Simulation summary

formula & space group & case & functional & remark & result & experiment \\
\hline
CaRhSi & P4/nmm & In substituting for Si, 1 in 8 & r²SCAN+rVV10 & - & substitution energy E$_{sub}$ 0.92 eV & - \\
Hf4 S2 Se5 Te1 & P3m1, no. 156 & $\mathrm{V_{S}}$[0] (site 1 of 2), 48-atom supercell, elemental reference states & MACE-MPA-0 (machine-learned potential) & doubtful: it includes the strain energy of another functional's geometry & E$_{form}$ 3.53 eV & - \\
Sr$_{2}$NF (strontium nitride fluoride) & - & (001)-oriented slab, ≈13-Å-thick layer & GGA-PBEsol & - & conduction band minimum below the vacuum level 1.52 eV & - \\
Nb3Bi & Pm-3n & - & GGA-PBEsol & - & density of states N(E) averaged over approximately E$_{F}$ ± 0.4 eV 0.665 states/eV per atom & - \\
B1 Ba2 Ge2 Ir2 & C2/m, no. 12 & - & PET-OMAD-S (machine-learned potential) & - & softest optical mode frequency at q = 0 (negative if unstable) 66.74 cm^-1 & - \\
copper iron antimonide CuFeSb & P4/nmm, no. 129 & (100) slab, 7.7 Å slab & PBEsol+DMFT & - & largest lasting magnetic moment of any d shell in the paramagnetic regime 2.383 Bohr magnetons; maximum short-time (τ = 0) d-shell moment 2.617 Bohr magnetons & - \\
intermetallic TaV$_{4}$Mo$_{5}$ & P4/mmm, no. 123 & (110) slab, 8.7 Å slab & r2SCAN meta-GGA & - & WF 4.64 eV & - \\
zirconium tungsten aluminum carbide Zr$_{3}$W$_{3}$Al$_{2}$C$_{4}$ & P$\bar{3}$m1, no. 164 & - & r²SCAN+SOC & - & density of states N(E) averaged over approximately E$_{F}$ ± 0.4 eV 0.353 states/eV per atom & - \\
niobium nickel silicide NbNiSi & Imma, no. 74 & $\mathrm{V_{Nb}}$[0], 36-atom supercell, elemental reference states & PET-OMat-S (machine-learned potential) & - & E$_{form}$ 2.79 eV & - \\
lanthanum iridium telluride La$_{6}$IrTe$_{2}$ & P31m, no. 157 & $\mathrm{Ir_{Te}}$[0], 27-atom supercell, elemental reference states & r2SCAN meta-GGA & - & E$_{form}$ 2.93 eV & - \\
intermetallic CaIrSn$_{3}$ & I4mm, no. 107 & $\mathrm{Ir_{Ca}}$[0], 25 atoms per supercell & r2SCAN meta-GGA & - & mean radial displacement of the defect's first coordination shell (positive outward) -0.181 Å; maximum host-atom displacement 2.043 Å & - \\
cadmium tin bromide Cd$_{2}$SnBr$_{6}$ & C2/m, no. 12 & two-dimensional (2D) nanosheet, 1-layer & HSE06+D3 & - & conduction band minimum below the vacuum level 3.35 eV & - \\
Ni3AgSn2Sb & Cm & (010) surface, 8.2 Å film & HSE06 hybrid DFT & - & density of states N(E) averaged over approximately E$_{F}$ ± 0.2 eV 0.503 states/eV per atom & - \\
SrCa2Ga2 & P4/mbm & - & HSEsol & doubtful & density of states N(E) averaged over approximately E$_{F}$ ± 0.4 eV 0.510 states/eV per atom & - \\
intermetallic Y$_{2}$NiIn & P4/mmm, no. 123 & - & GGA-PBEsol & without LO-TO splitting & highest Γ-point phonon frequency 166 cm^-1 & - \\
anti-CdI2-type tantalum hemicarbide & - & - & r2SCAN meta-GGA & - & C$_{33}$ 533.2 GPa; C$_{44}$ 134.9 GPa; Voigt-Reuss-Hill Poisson ratio ν$_{VRH}$ 0.270; polycrystalline longitudinal sound velocity 5.602 km/s; transverse elastic wave velocity in the polycrystal 3.146 km/s; Θ$_{D}$ (elastic) 434.4 K & - \\
intermetallic CoCu & R$\bar{3}$m, no. 166 & (11$\bar{2}$0) slab, 7.4 Å slab & HSE06 hybrid DFT & - & density of states N(E) averaged over approximately E$_{F}$ ± 0.2 eV 0.253 states/eV per atom; spin polarisation near the Fermi level 7.41 %; highest spin moment of any atom 2.172 Bohr magnetons & - \\
Ga8P3As5 & Cm & neutral P-on-As antisite (site 2 of 5), 32-atom cell, from the pure elements & SevenNet-l3i5 (machine-learned potential) & - & E$_{form}$ -0.14 eV & - \\
Na2TiF6 & P-31m & - & GW (G0W0@r²SCAN) & - & computed largest spacing between adjacent energy levels near the Fermi level 9.803 eV; computed HOMO-LUMO gap 9.803 eV & - \\
Al3 P2 Sb1 & Imm2, no. 44 & $\mathrm{V_{P}}$[0], 54-atom supercell, elemental reference states & AM05 & doubtful: it includes the strain energy of another functional's geometry & E$_{form}$ 3.75 eV & - \\
magnesium cadmium zinc selenide Mg$_{2}$CdZn$_{2}$Se$_{5}$ & I$\bar{4}$m2, no. 119 & $\mathrm{V_{Se}}$[0] (next to 2 Cd and 2 Zn), 30 atoms per supercell & DFT-LDA & - & computed largest spacing between adjacent energy levels near the Fermi level 1.456 eV; computed HOMO-LUMO gap 1.456 eV & - \\
wolframite-type magnesium tungstate & - & $\mathrm{Br_{O}}$ (next to 1 W), on 1 of 16 sublattice sites & HSE06 hybrid DFT & - & computed largest spacing between adjacent energy levels near the Fermi level 2.291 eV; computed HOMO-LUMO gap 1.986 eV; M$_{tot}$ per cell 1 Bohr magnetons & undoped MgWO4 (wolframite, P2/c): band gap 4.06 eV (direct, optical absorption) \\
intermetallic CoAu$_{8}$ & I4/mmm, no. 139 & (100) slab, 17.4 Å slab & r2SCAN meta-GGA & not the ground state & net magnetic moment μ 0.24 Bohr magnetons per atom & - \\
beta-Ti$_{3}$Au & Pm$\bar{3}$n, no. 223 & $\mathrm{Zr_{Au}}$, on 1 of 8 sublattice sites & N12 & - & density of states N(E) averaged over approximately E$_{F}$ ± 0.4 eV 1.277 states/eV per atom & - \\